Computed values

r²SCAN gives Zr4GeAs7 in Pm a volume per atom of 19.1 A^3/atom. r²SCAN predicts that D022 VPt3 has a mean atoms-in-molecules (AIM) charge on V of 1.42 e and a mean atoms-in-molecules (AIM) charge on Pt of -0.47 e. r²SCAN predicts that Zn2InGa3 in C2/m has an average Bader volume per Zn atom of 16.8 Å^3, an average Bader volume per In atom of 26.3 Å^3 and an average Bader volume per Ga atom of 19.3 Å^3. r²SCAN+rVV10 gives Rb2CeNd2Se6 in C2/m a nearest-neighbour Ce–Se distance of 2.86 Å, a nearest-neighbour Nd–Se distance of 2.96 Å and a nearest-neighbour Rb–Se distance of 3.44 Å. r²SCAN gives SrFe2AsN in Cmcm (remark: metallic, and in good metals electrons carry most of the heat) a B/G ratio of 1.42, a longitudinal sound velocity v_L of 5.53 km/s, a v_t of 3.33 km/s, a Debye sound velocity v_D of 3.68 km/s, a Debye temperature T_D of 439 K and a κ_L,min of 1.1 W/m·K. Experimentally, PdH (Fm-3m) has a bulk modulus of 130 GPa (298 K, DAC XRD compression). r²SCAN predicts that fcc PdH has a compression modulus of 188 GPa. r²SCAN gives Ta2V in Cmcm a reflectance at 450 nm of 61 %, a reflectance at 550 nm of 62 %, a reflectance at 633 nm of 60 % and a reflectance at 650 nm of 60 %. r²SCAN predicts that C16H24AgKN4O12 in I4/m has an E_g (r2SCAN, no SOC) of 2.21 eV. r²SCAN+rVV10 predicts that LiPbMgCl5 in C2/c has a Pb 6s electron count per atom (filled states) of 2.0, a normalized first moment of the occupied Pb 6s projected density of states about the VBM of -5.87 eV, a Pb 6p electron count per atom (filled states) of 1.1, a Cl 3p electron count per atom (filled states) of 5.7 and a normalized first moment of the occupied Cl 3p projected density of states about the VBM of -1.41 eV. r²SCAN gives Zr3Al in Pmmn an electric field gradient V_zz at Al of 0.71 ×10²¹ V/m², an asymmetry parameter η of the Al EFG tensor of 0.06, a magnitude of e²qQ/h at the Al site of 2.52 MHz and a highest nuclear quadrupole resonance frequency of aluminum of 0.754 MHz. r²SCAN predicts that La3Pd7Ag2 in R-3m has a N(E_F) of 0.48 per eV per atom. r²SCAN gives LaY3Al8 in P3m1 a volume-normalized absorption cross section of a small nanosphere in water (400–700 nm) of 11 μm²/μm³ and a volume-normalized absorption cross section of a small nanosphere in water (700–1350 nm) of 4.8 μm²/μm³.